Computed values

DFT (PBE) predicts that InAl4Sb5 (R3m) has an average electron effective mass of 0.05 m0.

vdW-DF predicts that Sr₂ZrTiO₆ (Amm2) (remark: doubtful) has an average electron effective mass of 1.66 m0.

GFN1-xTB (tight binding) predicts that wurtzite indium monophosphide has a single-crystal elastic constant C44 of 20.26 GPa, a ν_VRH of 0.335, a calculated Vickers hardness (empirical relation) of 3.786 GPa, a longitudinal wave velocity of the polycrystalline aggregate of 4.725 km s⁻¹, a transverse elastic wave velocity in the polycrystal of 2.352 km s⁻¹ and a Debye temperature derived from elastic moduli of 262.9 K. As measured, InP (F-43m) has a longitudinal speed of sound of 5.16 km/s, a transverse speed of sound of 3.1 km/s and a Debye temperature of 321 K. As measured, InP (zincblende, F-43m) has a Poisson's ratio of 0.369 (300 K, stress and strain within {111} plane; derived from measured elastic constants, ultrasonic wave velocity) and a Knoop hardness of 535 kgf/mm² (300 K).

DFT (PBEsol) predicts that Al₂SeS (Pmn2₁) has a directionally averaged hole effective mass (harmonic mean) of 0.800 m0, a shear modulus (VRH average) of 14.66 GPa, a Young's modulus (Voigt–Reuss–Hill average) of 38.20 GPa, a ν_VRH of 0.303 and a longitudinal wave velocity of the polycrystalline aggregate of 4.284 km s⁻¹.